First-principles data

Q: What does r2SCAN with spin–orbit coupling give for free carriers (electrons) in Ag6TeO6 (space group R-3) (remark: The undoped crystal's own electrons and holes change the coefficient by 10 μV/K or more up to 10¹⁹ per cm³ at 600 K and up to 10¹⁹ at 900 K, and the second set's often at heavier doping and lower temperature too. Those values hang on the gap, and on giving electrons and holes the same relaxation time. r2SCAN usually makes a gap too narrow. HSE06 gives these bands a gap of 1.20 eV)?
A: The Seebeck coefficient at 300 K and a carrier concentration of 1e+18 cm⁻³ is -424 μV/K, the Seebeck coefficient at 300 K and a carrier concentration of 1e+19 cm⁻³ is -232 μV/K and the Seebeck coefficient at 300 K and a carrier concentration of 1e+20 cm⁻³ is -79 μV/K.

Q: What does r2SCAN with spin–orbit coupling give for p-type transport in Ruddlesden–Popper K2La2Ti3O10?
A: The Seebeck coefficient at 300 K and a carrier concentration of 1e+18 cm⁻³ is 764 μV/K, the Seebeck coefficient at 300 K and a carrier concentration of 1e+19 cm⁻³ is 565 μV/K, the Seebeck coefficient at 300 K and a carrier concentration of 1e+20 cm⁻³ is 367 μV/K and the Seebeck coefficient at 300 K and a carrier concentration of 1e+21 cm⁻³ is 174 μV/K.

Task: estimate the r2SCAN with spin–orbit coupling result for p-type transport in Sb2F7 (space group P21/m).
Answer: Seebeck coefficient at 300 K and a carrier concentration of 1e+18 cm⁻³ 616 μV/K, Seebeck coefficient at 300 K and a carrier concentration of 1e+19 cm⁻³ 419 μV/K, Seebeck coefficient at 300 K and a carrier concentration of 1e+20 cm⁻³ 225 μV/K and Seebeck coefficient at 300 K and a carrier concentration of 1e+21 cm⁻³ 74 μV/K

Q: What does r2SCAN with spin–orbit coupling give for p-type transport in YAgZnF6 (space group P-31c) (remark: The holes are so heavy that they may hop rather than move in bands, which the calculation assumes)?
A: The Seebeck coefficient at 300 K and a carrier concentration of 1e+18 cm⁻³ is 811 μV/K, the Seebeck coefficient at 300 K and a carrier concentration of 1e+19 cm⁻³ is 613 μV/K, the Seebeck coefficient at 300 K and a carrier concentration of 1e+20 cm⁻³ is 414 μV/K and the Seebeck coefficient at 300 K and a carrier concentration of 1e+21 cm⁻³ is 214 μV/K.

Task: estimate the r2SCAN with spin–orbit coupling result for p-type transport in perovskite NaZnF3.
Answer: Seebeck coefficient at 300 K and a carrier concentration of 1e+18 cm⁻³ 746 μV/K, Seebeck coefficient at 300 K and a carrier concentration of 1e+19 cm⁻³ 547 μV/K, Seebeck coefficient at 300 K and a carrier concentration of 1e+20 cm⁻³ 350 μV/K and Seebeck coefficient at 300 K and a carrier concentration of 1e+21 cm⁻³ 158 μV/K

Q: What does r2SCAN with spin–orbit coupling give for p-type transport in β-MoGe2 (remark: The undoped crystal's own electrons and holes change the coefficient by 10 μV/K or more up to 10²⁰ per cm³ at 300 K, up to 10²¹ at 600 K and up to 10²¹ at 900 K, and the second set's often at heavier doping and lower temperature too. Those values, of which some even have their sign reversed, hang on the overlap, and on giving electrons and holes the same relaxation time. HSE06 gives these bands no gap)?
A: The Seebeck coefficient at 300 K and a carrier concentration of 1e+18 cm⁻³ is -13 μV/K, the Seebeck coefficient at 300 K and a carrier concentration of 1e+19 cm⁻³ is -13 μV/K, the Seebeck coefficient at 300 K and a carrier concentration of 1e+20 cm⁻³ is -11 μV/K and the Seebeck coefficient at 300 K and a carrier concentration of 1e+21 cm⁻³ is 13 μV/K.

Q: What does r2SCAN with spin–orbit coupling give for electrons in SbOF3 (space group P-1)?
A: The Seebeck coefficient at 300 K and a carrier concentration of 1e+18 cm⁻³ is -451 μV/K, the Seebeck coefficient at 300 K and a carrier concentration of 1e+19 cm⁻³ is -257 μV/K, the Seebeck coefficient at 300 K and a carrier concentration of 1e+20 cm⁻³ is -95 μV/K and the Seebeck coefficient at 300 K and a carrier concentration of 1e+21 cm⁻³ is -24 μV/K.

Q: What does HSE06 with spin–orbit coupling give for p-type transport in Rb2CrO4 (space group Pnma) (remark: The holes are so heavy that they may hop rather than move in bands, which the calculation assumes)?
A: The Seebeck coefficient at 300 K and a carrier concentration of 1e+18 cm⁻³ is 779 μV/K, the Seebeck coefficient at 300 K and a carrier concentration of 1e+19 cm⁻³ is 581 μV/K, the Seebeck coefficient at 300 K and a carrier concentration of 1e+20 cm⁻³ is 384 μV/K and the Seebeck coefficient at 300 K and a carrier concentration of 1e+21 cm⁻³ is 196 μV/K.

Q: What does HSE06 with spin–orbit coupling give for p-type transport in GeO2 (space group Ama2) (remark: The holes are so heavy that they may hop rather than move in bands, which the calculation assumes)?
A: The Seebeck coefficient at 300 K and a carrier concentration of 1e+18 cm⁻³ is 782 μV/K, the Seebeck coefficient at 300 K and a carrier concentration of 1e+19 cm⁻³ is 584 μV/K, the Seebeck coefficient at 300 K and a carrier concentration of 1e+20 cm⁻³ is 388 μV/K and the Seebeck coefficient at 300 K and a carrier concentration of 1e+21 cm⁻³ is 208 μV/K.

Task: estimate the r2SCAN with spin–orbit coupling result for free carriers (electrons) in ZnS (space group P63mc).
Answer: Seebeck coefficient at 300 K and a carrier concentration of 1e+18 cm⁻³ -296 μV/K, Seebeck coefficient at 300 K and a carrier concentration of 1e+19 cm⁻³ -119 μV/K and Seebeck coefficient at 300 K and a carrier concentration of 1e+20 cm⁻³ -32 μV/K

Task: estimate the HSE06 hybrid DFT result for electrons in SmNbO4 (space group C2/c).
Answer: Seebeck coefficient at 300 K and a carrier concentration of 1e+18 cm⁻³ -603 μV/K, Seebeck coefficient at 300 K and a carrier concentration of 1e+19 cm⁻³ -408 μV/K, Seebeck coefficient at 300 K and a carrier concentration of 1e+20 cm⁻³ -231 μV/K and Seebeck coefficient at 300 K and a carrier concentration of 1e+21 cm⁻³ -94 μV/K

Q: What does HSE06 with spin–orbit coupling give for p-type transport in Bi2MgTe4 (space group R-3m)?
A: The Seebeck coefficient at 300 K and a carrier concentration of 1e+18 cm⁻³ is 399 μV/K, the Seebeck coefficient at 300 K and a carrier concentration of 1e+19 cm⁻³ is 222 μV/K, the Seebeck coefficient at 300 K and a carrier concentration of 1e+20 cm⁻³ is 98 μV/K and the Seebeck coefficient at 300 K and a carrier concentration of 1e+21 cm⁻³ is 74 μV/K.

Q: What does r2SCAN with spin–orbit coupling give for electrons in Ca2GeB2O7 (space group P-421m)?
A: The Seebeck coefficient at 300 K and a carrier concentration of 1e+18 cm⁻³ is -429 μV/K, the Seebeck coefficient at 300 K and a carrier concentration of 1e+19 cm⁻³ is -236 μV/K, the Seebeck coefficient at 300 K and a carrier concentration of 1e+20 cm⁻³ is -83 μV/K and the Seebeck coefficient at 300 K and a carrier concentration of 1e+21 cm⁻³ is -23 μV/K.

Q: What does HSE06 with spin–orbit coupling give for electrons in rock-salt LaN (space group Fm-3m)?
A: The Seebeck coefficient at 300 K and a carrier concentration of 1e+18 cm⁻³ is -448 μV/K, the Seebeck coefficient at 300 K and a carrier concentration of 1e+19 cm⁻³ is -254 μV/K, the Seebeck coefficient at 300 K and a carrier concentration of 1e+20 cm⁻³ is -94 μV/K and the Seebeck coefficient at 300 K and a carrier concentration of 1e+21 cm⁻³ is -25 μV/K.

Task: estimate the HSE06 with spin–orbit coupling result for free carriers (electrons) in ScAlO3 (space group R-3).
Answer: Seebeck coefficient at 300 K and a carrier concentration of 1e+18 cm⁻³ -763 μV/K, Seebeck coefficient at 300 K and a carrier concentration of 1e+19 cm⁻³ -564 μV/K, Seebeck coefficient at 300 K and a carrier concentration of 1e+20 cm⁻³ -367 μV/K and Seebeck coefficient at 300 K and a carrier concentration of 1e+21 cm⁻³ -173 μV/K

Q: What does HSE06 with spin–orbit coupling give for p-type transport in ZrO2 (space group P42/nmc)?
A: The Seebeck coefficient at 300 K and a carrier concentration of 1e+18 cm⁻³ is 770 μV/K, the Seebeck coefficient at 300 K and a carrier concentration of 1e+19 cm⁻³ is 572 μV/K, the Seebeck coefficient at 300 K and a carrier concentration of 1e+20 cm⁻³ is 375 μV/K and the Seebeck coefficient at 300 K and a carrier concentration of 1e+21 cm⁻³ is 187 μV/K.

Q: What does r2SCAN with spin–orbit coupling give for free carriers (electrons) in high-pressure clinoenstatite (MgSiO3)?
A: The Seebeck coefficient at 300 K and a carrier concentration of 1e+18 cm⁻³ is -384 μV/K, the Seebeck coefficient at 300 K and a carrier concentration of 1e+19 cm⁻³ is -195 μV/K and the Seebeck coefficient at 300 K and a carrier concentration of 1e+20 cm⁻³ is -59 μV/K.

Q: What does HSE06 with spin–orbit coupling give for p-type transport in Sc2SiO5 (space group I41/amd)?
A: The Seebeck coefficient at 300 K and a carrier concentration of 1e+18 cm⁻³ is 695 μV/K, the Seebeck coefficient at 300 K and a carrier concentration of 1e+19 cm⁻³ is 497 μV/K, the Seebeck coefficient at 300 K and a carrier concentration of 1e+20 cm⁻³ is 307 μV/K and the Seebeck coefficient at 300 K and a carrier concentration of 1e+21 cm⁻³ is 148 μV/K.

Q: What does r2SCAN with spin–orbit coupling give for p-type transport in SrNb2O6 (space group Pbam)?
A: The Seebeck coefficient at 300 K and a carrier concentration of 1e+18 cm⁻³ is 676 μV/K, the Seebeck coefficient at 300 K and a carrier concentration of 1e+19 cm⁻³ is 479 μV/K, the Seebeck coefficient at 300 K and a carrier concentration of 1e+20 cm⁻³ is 288 μV/K and the Seebeck coefficient at 300 K and a carrier concentration of 1e+21 cm⁻³ is 119 μV/K.

Q: What does HSE06 with spin–orbit coupling give for electrons in Zr3SnO8 (space group I-42m)?
A: The Seebeck coefficient at 300 K and a carrier concentration of 1e+18 cm⁻³ is -500 μV/K, the Seebeck coefficient at 300 K and a carrier concentration of 1e+19 cm⁻³ is -306 μV/K, the Seebeck coefficient at 300 K and a carrier concentration of 1e+20 cm⁻³ is -145 μV/K and the Seebeck coefficient at 300 K and a carrier concentration of 1e+21 cm⁻³ is -96 μV/K.

Q: What does r2SCAN with spin–orbit coupling give for free carriers (electrons) in K3(B12H12)Br (space group R-3m)?
A: The Seebeck coefficient at 300 K and a carrier concentration of 1e+18 cm⁻³ is -389 μV/K, the Seebeck coefficient at 300 K and a carrier concentration of 1e+19 cm⁻³ is -200 μV/K and the Seebeck coefficient at 300 K and a carrier concentration of 1e+20 cm⁻³ is -62 μV/K.

Q: What does r2SCAN with spin–orbit coupling give for holes in alpha-Zr2O(PO4)2 (space group C2/m)?
A: The Seebeck coefficient at 300 K and a carrier concentration of 1e+18 cm⁻³ is 708 μV/K, the Seebeck coefficient at 300 K and a carrier concentration of 1e+19 cm⁻³ is 510 μV/K, the Seebeck coefficient at 300 K and a carrier concentration of 1e+20 cm⁻³ is 313 μV/K and the Seebeck coefficient at 300 K and a carrier concentration of 1e+21 cm⁻³ is 129 μV/K.

Q: What does r2SCAN with spin–orbit coupling give for p-type transport in Nowotny–Juza LiMgAs?
A: The Seebeck coefficient at 300 K and a carrier concentration of 1e+18 cm⁻³ is 527 μV/K, the Seebeck coefficient at 300 K and a carrier concentration of 1e+19 cm⁻³ is 332 μV/K, the Seebeck coefficient at 300 K and a carrier concentration of 1e+20 cm⁻³ is 160 μV/K and the Seebeck coefficient at 300 K and a carrier concentration of 1e+21 cm⁻³ is 58 μV/K.

Task: estimate the HSE06 with spin–orbit coupling result for free carriers (electrons) in Pb2Bi2Se5 (space group P-3m1).
Answer: Seebeck coefficient at 300 K and a carrier concentration of 1e+18 cm⁻³ -270 μV/K, Seebeck coefficient at 300 K and a carrier concentration of 1e+19 cm⁻³ -113 μV/K and Seebeck coefficient at 300 K and a carrier concentration of 1e+20 cm⁻³ -40 μV/K